formula & case & method & remark & result \\
\hline
amorphous InGaZnO4 (a-InGaZnO4) & O atom (neighbours Ga at 1.89 Å (which has 4 O), In at 2.05 Å (5 O), In at 2.22 Å (5 O); 1.94 Å from the defect) at an O vacancy holding one H (charge -1; as H on metal; the missing O was bonded to 2 In and 1 Ga; nearest metals Ga at 2.1 Å, Ga at 2.3 Å, In at 2.6 Å, In at 2.8 Å and In at 3.5 Å) & HSE06 on r2SCAN geometries & such values missed their lab check; a learned potential made the glass; it may ionize in a larger cell; metals trap two of the electrons, and in HSE06 such forms are almost never as stable as charge +1 & ¹⁷O C_Q 5.11 MHz; EFG asymmetry parameter η 0.33 \\
amorphous Ga2O3 & O atom (bonded to 3 Ga; 3.47 Å from the defect) at an O vacancy (charge +2; the missing O was bonded to 3 Ga; nearest metals Ga at 2.2 Å, Ga at 2.4 Å, Ga at 2.7 Å, Ga at 3.4 Å and Ga at 3.5 Å) & HSE06 on r2SCAN geometries & such values missed their lab check; a learned potential made the glass & ¹⁷O C_Q 6.26 MHz \\
a-InGaO (In:Ga = 3:1) & O atom (bonded to 3 In and 1 Ga; 3.47 Å from the defect) at an O vacancy holding two H (charge +2; as one H on metal and a hydroxyl; the missing O was bonded to 1 In and 2 Ga; nearest metals In at 1.8 Å, Ga at 1.8 Å, Ga at 2.7 Å, Ga at 2.9 Å and Ga at 3.5 Å) & LAK on r2SCAN geometries & such values missed their lab check; a learned potential made the glass & ¹⁷O C_Q -2.37 MHz \\
amorphous In-Zn oxide (In:Zn = 1:5) & O atom (bonded to 1 In and 3 Zn; 3.46 Å from the defect) at an O vacancy holding one H (charge +1; as H on metal; the missing O was bonded to 4 Zn; nearest metals Zn at 2.0 Å, Zn at 2.1 Å, Zn at 2.2 Å, Zn at 2.6 Å and Zn at 3.6 Å) & DFT-r2SCAN & such values missed their lab check; a learned potential made the glass; includes a lasting rearrangement of the glass & ¹⁷O C_Q 5.62 MHz; EFG asymmetry parameter η 0.27 \\
amorphous InGaZnO_x (In/Ga/Zn molar ratio 1/2/1) & O atom (bonded to 1 In, 1 Ga and 1 Zn; to 2 In, 1 Ga and 1 Zn without the defect; 3.02 Å from the defect) at an O vacancy (charge +2; the missing O was bonded to 3 Ga; nearest metals Ga at 2.5 Å, Ga at 2.7 Å, Ga at 3.3 Å, Zn at 3.3 Å and Zn at 3.4 Å) & DFT-r2SCAN & such values missed their lab check; a learned potential made the glass; includes a lasting rearrangement of the glass; the sign means little, as η is near 1 & ¹⁷O C_Q 4.13 MHz; EFG asymmetry parameter η 0.90 \\
amorphous In-Ga-Zn oxide (In:Ga:Zn = 2:1:1) & O atom (bonded to 2 In and 1 Ga; 3.39 Å from the defect) at an O vacancy (charge 0; the missing O was bonded to 3 In and 1 Ga; nearest metals In at 1.8 Å, Ga at 1.9 Å, In at 2.6 Å, In at 3.4 Å and In at 3.6 Å) & LAK on r2SCAN geometries & such values missed their lab check; a learned potential made the glass & ¹⁷O C_Q 4.28 MHz \\
amorphous InGaZnO_x (In/Ga/Zn molar ratio 5/1/3) & O atom (bonded to 1 Ga and 2 Zn at 1.84 to 1.95 Å), defect-free, quenched sample 3 & DFT-r2SCAN & such values missed their lab check; a learned potential made the glass & ¹⁷O C_Q 4.31 MHz; EFG asymmetry parameter η 0.27 \\
amorphous In-Ga-Zn oxide (In:Ga:Zn = 4:2:3) & O atom (bonded to 2 In and 1 Zn; 3.66 Å from the defect) at an O vacancy (charge +2; the missing O was bonded to 3 In and 1 Ga; nearest metals In at 2.0 Å, In at 2.4 Å, In at 2.7 Å, Ga at 2.9 Å and In at 3.2 Å) & DFT-r2SCAN & such values missed their lab check; a learned potential made the glass & ¹⁷O C_Q 4.55 MHz; EFG asymmetry parameter η 0.50 \\
amorphous InGaZnO_x (In/Ga/Zn molar ratio 2/3/1) & O atom (neighbours In at 2.04 Å (which has 5 O), In at 2.08 Å (6 O), In at 2.11 Å (6 O); 2.63 Å from the defect) at interstitial H (charge -1; as H on metal; nearest metals In at 1.8 Å, In at 2.1 Å, Ga at 2.9 Å, In at 3.0 Å and Ga at 3.4 Å) & LAK on r2SCAN geometries & such values missed their lab check; a learned potential made the glass; usually not the lowest form at this charge & ¹⁷O C_Q 3.92 MHz; EFG asymmetry parameter η 0.51 \\
amorphous InGaZnO_x (In/Ga/Zn molar ratio 2/1/3) & O atom (of a hydroxyl; neighbours Zn at 2.03 Å (which has 3 O), Zn at 2.08 Å (5 O), Zn at 2.09 Å (4 O), Zn at 2.20 Å (5 O); H at 1.059 Å; 1.06 Å from the defect) at interstitial H (charge -1; as a hydroxyl; nearest metals Zn at 2.3 Å, Zn at 2.4 Å, Zn at 2.5 Å, In at 2.5 Å and Zn at 2.7 Å) & DFT-r2SCAN & such values missed their lab check; a learned potential made the glass; it may ionize in a larger cell; metals trap two of the electrons, and in HSE06 such forms are almost never as stable as charge +1; includes a lasting rearrangement of the glass & ¹⁷O C_Q 1.35 MHz; EFG asymmetry parameter η 0.81 \\
amorphous InGaZnO_x (In/Ga/Zn molar ratio 2/2/1) & O atom (bonded to 2 In, 1 Ga and 1 Zn at 1.91 to 2.30 Å), defect-free, quenched sample 2 & LAK on r2SCAN geometries & such values missed their lab check; a learned potential made the glass & ¹⁷O C_Q -4.26 MHz \\
amorphous In2O3 (a-In2O3) & O atom (bonded to 4 In; 2.63 Å from the defect) at an O vacancy holding two H (charge +2; as one H on metal and a hydroxyl; the missing O was bonded to 4 In; nearest metals In at 2.0 Å, In at 2.3 Å, In at 2.4 Å, In at 3.0 Å and In at 3.7 Å) & DFT-r2SCAN & such values missed their lab check; a learned potential made the glass & ¹⁷O C_Q 2.76 MHz; EFG asymmetry parameter η 0.60 \\